DFT results

[DFT (PBE)] RuCuAl4 (I422): density of states within about 0.2 eV of the Fermi level = 0.489 states/eV per atom
[DFT (PBE)] fluorite-type AuGa2: density of states within about 0.2 eV of the Fermi level = 0.327 states/eV per atom, mean Fermi velocity = 11.16 10⁵ m/s